Task: estimate the HLE16 result for Na4Ca4AsP3 [P-43m] (remark: doubtful).
Answer: reciprocal of the direction-averaged inverse hole effective mass 2.097 m_e

Q: What does DFT (PBEsol) give for Ga5PAs4 [Imm2, no. 44]?
A: The reciprocal of the direction-averaged inverse hole effective mass is 0.109 m_e, the Hill-averaged shear modulus GH is 45.09 GPa, the Young's modulus (Voigt–Reuss–Hill average) is 112.0 GPa, the VRH Poisson's ratio is 0.241 and the empirical-model Hv is 6.809 GPa.

Q: What does DFT (PBEsol) give for Ti2N2O [I4/mmm, no. 139] (remark: doubtful)?
A: The reciprocal of the direction-averaged inverse hole effective mass is 0.511 m_e.

Q: What does hybrid DFT (HSE06) give for cobalt gallium selenide (CoGa2Se4) [I-42m, no. 121] (remark: doubtful)?
A: The reciprocal of the direction-averaged inverse hole effective mass is 0.853 m_e.

Task: estimate the DFT (PBEsol) result for LaSi2NbO8 [I-4].
Answer: reciprocal of the direction-averaged inverse hole effective mass 1.177 m_e, Hill-averaged shear modulus GH 59.15 GPa, Young's modulus (Voigt–Reuss–Hill average) 161.7 GPa, elastic modulus C11 344.0 GPa and elastic modulus C12 184.8 GPa

Q: What does mBEEF give for barium lead tin telluride (BaPb2SnTe4) [P4/mmm, no. 123]?
A: The reciprocal of the direction-averaged inverse hole effective mass is 0.190 m_e.

Task: estimate the DFT-LDA result for sodium lithium hydride (Na3LiH4) [Pm-3m, no. 221].
Answer: reciprocal of the direction-averaged inverse hole effective mass 0.908 m_e, Hill-averaged shear modulus GH 26.03 GPa, Young's modulus (Voigt–Reuss–Hill average) 60.53 GPa, highest Gamma-point phonon wavenumber of the calculated cell 940.9 1/cm, VRH Poisson's ratio 0.163 and isotropic aggregate VP 6.765 km s⁻¹

Task: estimate the WC result for zirconium ruthenium telluride (ZrRuTe) [F-43m, no. 216].
Answer: reciprocal of the direction-averaged inverse hole effective mass 0.714 m_e

Task: estimate the DFT (PBEsol) result for RbMgBi [P4/nmm].
Answer: reciprocal of the direction-averaged inverse hole effective mass 0.397 m_e, Hill-averaged shear modulus GH 12.69 GPa, Young's modulus (Voigt–Reuss–Hill average) 31.40 GPa, elastic modulus C11 47.27 GPa and elastic modulus C12 7.06 GPa

Task: estimate the DFT (r2SCAN) result for indium gallium aluminum arsenide (InGa3AlAs5) [R3m, no. 160].
Answer: reciprocal of the direction-averaged inverse hole effective mass 0.153 m_e

Task: estimate the rev-vdW-DF2 result for thallium tantalum fluoride (TlTaF6) [R-3, no. 148] (remark: doubtful).
Answer: reciprocal of the direction-averaged inverse hole effective mass 0.935 m_e

Task: estimate the DFT (PBEsol) result for ScGaAl2N4 [P-42m].
Answer: reciprocal of the direction-averaged inverse hole effective mass 2.811 m_e, Hill-averaged shear modulus GH 76.94 GPa, Young's modulus (Voigt–Reuss–Hill average) 202.1 GPa, elastic modulus C11 238.7 GPa and elastic modulus C12 148.4 GPa

Q: What does N12 give for beryllium cadmium sulfide (BeCd4S5) [I-4, no. 82]?
A: The reciprocal of the direction-averaged inverse hole effective mass is 0.418 m_e.

Task: estimate the DFT-LDA result for AlPSe4 [I-4, no. 82] (remark: doubtful).
Answer: reciprocal of the direction-averaged inverse hole effective mass 0.638 m_e

Q: What does r2SCAN-L give for beryllium mercury cadmium sulfide (BeHgCd2S4) [R3m, no. 160]?
A: The reciprocal of the direction-averaged inverse hole effective mass is 0.395 m_e.

Q: What does rVV10 give for BiSb3STe5 [R3m] (remark: doubtful: the gap is so narrow that the bands may be inverted)?
A: The reciprocal of the direction-averaged inverse hole effective mass is 0.174 m_e.

Q: What does v2-sregTM give for cesium cadmium phosphide (CsCdP) [P-6m2, no. 187]?
A: The reciprocal of the direction-averaged inverse hole effective mass is 0.215 m_e.

Q: What does DFT (r2SCAN) give for In4Al3N7 [R3m]?
A: The reciprocal of the direction-averaged inverse hole effective mass is 0.458 m_e.

Task: estimate the r2SCAN+D3(BJ) result for Ga4Te2SeS [R3m, no. 160].
Answer: reciprocal of the direction-averaged inverse hole effective mass 0.323 m_e

Q: What does DFT (PBEsol) give for sodium barium phosphide (NaBaP) [P-62m, no. 189]?
A: The reciprocal of the direction-averaged inverse hole effective mass is 0.312 m_e, the Hill-averaged shear modulus GH is 24.00 GPa, the Young's modulus (Voigt–Reuss–Hill average) is 59.04 GPa, the elastic modulus C11 is 61.70 GPa and the elastic modulus C12 is 20.50 GPa.

Task: estimate the DFT (PBEsol) result for MgZn3S3Te [P3m1, no. 156].
Answer: reciprocal of the direction-averaged inverse hole effective mass 0.288 m_e, Hill-averaged shear modulus GH 25.31 GPa, Young's modulus (Voigt–Reuss–Hill average) 66.95 GPa, elastic modulus C11 99.62 GPa and elastic modulus C12 47.65 GPa

Q: What does DFT (r2SCAN) give for B4NP3 [P3m1, no. 156]?
A: The reciprocal of the direction-averaged inverse hole effective mass is 0.341 m_e.

Q: What does hybrid DFT (HSE06) give for Cs2NaAlBr3F3 [Fmm2, no. 42]?
A: The reciprocal of the direction-averaged inverse hole effective mass is 1.009 m_e.

Task: estimate the GLLB-SC result for palladium lead bromide (PdPbBr6) [R-3m, no. 166].
Answer: reciprocal of the direction-averaged inverse hole effective mass 0.667 m_e

Q: What does DFT (r2SCAN) give for cesium rubidium lithium telluride (CsRbLi2Te2) [P4mm, no. 99]?
A: The reciprocal of the direction-averaged inverse hole effective mass is 0.804 m_e.

Q: What does DFT (PBEsol) give for cesium sodium sulfide (CsNaS2) [Imm2, no. 44] (remark: doubtful: two programs disagree under PBEsol)?
A: The reciprocal of the direction-averaged inverse hole effective mass is 1.972 m_e.

Task: estimate the DFT (PBEsol) result for gallium niobate [I-4, no. 82] (remark: doubtful).
Answer: reciprocal of the direction-averaged inverse hole effective mass 3.825 m_e

Task: estimate the DFT (r2SCAN) result for beryllium cadmium zinc oxide (BeCdZn2O4) [R3m, no. 160].
Answer: reciprocal of the direction-averaged inverse hole effective mass 0.758 m_e

Task: estimate the DFT (r2SCAN) result for Fr3CsBr4I4 [Amm2, no. 38].
Answer: reciprocal of the direction-averaged inverse hole effective mass 0.779 m_e

Q: What does DFT (r2SCAN) give for cesium gallium iodide (Cs4GaI5) [I4, no. 79] (remark: doubtful)?
A: The reciprocal of the direction-averaged inverse hole effective mass is 3.375 m_e.

Task: estimate the DFT (r2SCAN) result for CaGeTe2 [P4/mmm, no. 123].
Answer: reciprocal of the direction-averaged inverse hole effective mass 0.086 m_e

Task: estimate the hybrid DFT (HSE06) result for Zn2Sn2Se3Te [Cm, no. 8] (remark: doubtful: it relaxed to a cell whose proportions differ from the given one's by over 8%).
Answer: reciprocal of the direction-averaged inverse hole effective mass 0.465 m_e